DFT results

amorphous germanium-antimony-tellurium-sulfur (20 at.% Ge, 5 at.% Sb, 25 at.% Te and 50 at.% S)
functional: r²SCAN
remark: a learned potential made the glass
low-frequency dielectric constant: 12.7

a-La-Ti-O (cation ratio La:Ti = 59:41)
functional: r²SCAN
remark: a learned potential made the glass
low-frequency dielectric constant: 25.1

amorphous gallium-germanium-selenium (16 at.% Ga, 32 at.% Ge and 52 at.% Se)
functional: r2SCAN+rVV10
remark: a learned potential made the glass
ρ: 4.787 g/cc
Young's modulus E: 34.0 GPa
average atomic coordination: 3.12
bond length averaged over all bonds: 2.489 Å
formation energy: -0.292 eV atom⁻¹

amorphous germanium-arsenic-antimony-tellurium (9 at.% Ge, 41 at.% As, 11 at.% Sb and 39 at.% Te)
functional: r2SCAN with HSE06's shift
remark: a learned potential made the glass
n(1550 nm): 4.573

a-IGZO (Zn:In:Ga = 65:25:10)
functional: r2SCAN with HSE06's shift
remark: a learned potential made the glass
n(633 nm): 2.098

amorphous As20Ge14Se66
functional: r2SCAN with HSE06's shift
remark: a learned potential made the glass; this method failed a lab check: Tauc gap, between like materials
calculated band gap energy by the Tauc method: 1.63 eV

a-Zn-Ge-W-O (cation ratio Zn:Ge:W = 52:28:20)
functional: r2SCAN+rVV10
remark: a learned potential made the glass
ρ: 5.584 g/cc
Young's modulus E: 65.8 GPa
mean cationic coordination number ⟨CN⟩: 4.49
bond length averaged over all bonds: 1.897 Å
formation energy: -1.84 eV atom⁻¹

amorphous In54Sn25Ga21 oxide
functional: r2SCAN with HSE06's shift
remark: a learned potential made the glass
n(633 nm): 2.067

amorphous Al54Si29Li17 oxide
functional: r2SCAN+rVV10
remark: a learned potential made the glass
ρ: 2.675 g/cc
Young's modulus E: 97.4 GPa
mean cationic coordination number ⟨CN⟩: 4.16
bond length averaged over all bonds: 1.781 Å
formation energy: -3.03 eV atom⁻¹

amorphous Ni40Co29Fe18B13
functional: r²SCAN
remark: a learned potential made the glass
ρ: 8.341 g/cc
average atomic coordination: 12.1
bond length averaged over all bonds: 2.440 Å
formation energy: 0.0253 eV atom⁻¹

iron-boron metallic glass (76 at.% Fe and 24 at.% B)
functional: r²SCAN
remark: a learned potential made the glass
ρ: 7.269 g/cc
average atomic coordination: 12.1
bond length averaged over all bonds: 2.452 Å
formation energy: 0.00625 eV atom⁻¹

amorphous arsenic-tellurium-selenium (40 at.% As, 45 at.% Te and 15 at.% Se)
functional: r2SCAN with HSE06's shift
remark: a learned potential made the glass; this method failed a lab check: Tauc gap, between like materials
calculated band gap energy by the Tauc method: 0.838 eV

amorphous silicon-nitrogen-oxygen-hydrogen (43 at.% Si, 40 at.% N, 7 at.% O and 10 at.% H, 2.879 g/cm3)
functional: r²SCAN
remark: a learned potential made the glass
low-frequency dielectric constant: 9.27

a-Si-Al-Zr-O (cation ratio Si:Al:Zr = 56:32:12)
functional: r2SCAN+rVV10
remark: a learned potential made the glass
ρ: 2.777 g/cc
Young's modulus E: 84.6 GPa
mean cationic coordination number ⟨CN⟩: 4.28
bond length averaged over all bonds: 1.747 Å
formation energy: -3.08 eV atom⁻¹

amorphous phosphorus-tellurium-selenium (5 at.% P, 50 at.% Te and 45 at.% Se)
functional: r2SCAN with HSE06's shift
remark: a learned potential made the glass
n(1550 nm): 4.174

a-Al29.8Si12.8O31.6N25.8
functional: r2SCAN+rVV10
remark: a learned potential made the glass
ρ: 3.052 g/cc
Young's modulus E: 190 GPa
mean cationic coordination number ⟨CN⟩: 4.25
bond length averaged over all bonds: 1.807 Å
formation energy: -2.23 eV atom⁻¹

amorphous Ge28Sb20Te52
functional: r2SCAN with HSE06's shift
remark: a learned potential made the glass; this method failed a lab check: Tauc gap, between like materials
calculated band gap energy by the Tauc method: 0.509 eV

amorphous B/Ca-doped SiO2 (15 cation % B and 5 cation % Ca)
functional: r2SCAN+rVV10
remark: a learned potential made the glass
ρ: 2.287 g/cc
Young's modulus E: 61.4 GPa
mean cationic coordination number ⟨CN⟩: 3.94
bond length averaged over all bonds: 1.645 Å
formation energy: -2.92 eV atom⁻¹

amorphous Ni42Zn30P18Au10
functional: r²SCAN
remark: a learned potential made the glass
ρ: 8.873 g/cc
average atomic coordination: 11.1
bond length averaged over all bonds: 2.579 Å
formation energy: -0.268 eV atom⁻¹

a-Hf-Ta-O (cation ratio Hf:Ta = 75:25)
functional: r2SCAN+rVV10
remark: a learned potential made the glass
ρ: 9.245 g/cc
Young's modulus E: 137 GPa
mean cationic coordination number ⟨CN⟩: 6.38
bond length averaged over all bonds: 2.081 Å
formation energy: -3.54 eV atom⁻¹

a-Zr-Pb-Bi-O (cation ratio Zr:Pb:Bi = 53:24:23)
functional: r2SCAN with HSE06's shift
remark: a learned potential made the glass
calculated band gap energy by the Tauc method: 3.42 eV
n(633 nm): 2.248

amorphous Sb43Ag7Se50
functional: r2SCAN with HSE06's shift
remark: a learned potential made the glass; this method failed a lab check: Tauc gap, between like materials
calculated band gap energy by the Tauc method: 0.893 eV

a-Si-B-O (cation ratio Si:B = 61:39)
functional: r2SCAN with HSE06's shift
remark: a learned potential made the glass
calculated band gap energy by the Tauc method: 8.44 eV
n(633 nm): 1.474

a-Al-Si-O (cation ratio Al:Si = 70:30)
functional: r²SCAN
remark: a learned potential made the glass
low-frequency dielectric constant: 9.24